HfAu₄Cd (C2/m, No. 12); PBEsol; K0: 145 GPa
Co₃Pd₂Ni (Imma, No. 74); PET-OMat-S (machine-learned potential) (remark: doubtful: it relaxed to a cell whose proportions differ from the given one's by over 8%); K0: 174 GPa
IrPd₇ (Fm3̄m, No. 225); GFN1-xTB (tight binding); K0: 158 GPa
C₃H₅AuClN (P2₁/m, No. 11); rVV10; K0: 13 GPa
K₄Co₇O₁₆ (P2₁, No. 4); PET-OMat-S (machine-learned potential); K0: 58 GPa
InTi4NiSe8 (F-43m); PET-OMat-S (machine-learned potential); K0: 74 GPa
CdRu₂P (Cmcm, No. 63); MACE-MPA-0 (machine-learned potential) (remark: doubtful: it relaxed to a cell whose proportions differ from the given one's by over 8%); K0: 138 GPa
ordered Cd₀.₆Zn₀.₄S₀.₂Te₀.₈ (Cm, No. 8); HSE06; K0: 45 GPa
YRu₂Zn₃ (P6/mmm, No. 191); HSE06; K0: 132 GPa
FeCoIn (I4mm, No. 107); PBEsol; K0: 144 GPa
HgCd₂SnS₄ (Cmmm, No. 65); PET-MAD-S 1.6 (machine-learned potential); K0: 63 GPa
ZrNbFe₂Ir₂Ga₂ (P4̄m2, No. 115); MACE-MPA-0 (machine-learned potential); K0: 182 GPa
ordered Mg₀.₂₅Zn₀.₂₅Hg₀.₅Se₀.₂₅Te₀.₇₅ (Amm2, No. 38); PET-OMat-S (machine-learned potential); K0: 37 GPa
WIr7 (Fm-3m); PET-OMat-S (machine-learned potential); K0: 345 GPa
NbIr₂Co (Ama2, No. 40), using the WIr₂Co cell parameters; PBEsol; K0: 355 GPa
LaYNi₄Ga₂ (P6̄m2, No. 187); r²SCAN; K0: 94 GPa
Sc₃PdNi₂ (P4/mmm, No. 123); r²SCAN; K0: 118 GPa
Fe₅Ni₂ (C2/m, No. 12); EAM (force field); K0: 157 GPa
ZrCu₄Cd (F4̄3m, No. 216), using the ZrCu₄Zn cell parameters; PBEsol; K0: 186 GPa
MoCu₃S₄ (P4̄3m, No. 215), using the MoCu₃Se₄ cell parameters; PBEsol; K0: 31 GPa
AlNb₂Mo (P4/mmm, No. 123); PET-OMat-S (machine-learned potential); K0: 161 GPa
VIr₃Ga₂ (P4/mmm, No. 123), P = 5 GPa; r²SCAN; K0: 285 GPa
Zr₅Ga₆ (Cmmm, No. 65); PET-MAD-S 1.6 (machine-learned potential); K0: 115 GPa
PdO2F (C2221), on the lattice of NiO2F; PET-OMat-S (machine-learned potential); K0: 131 GPa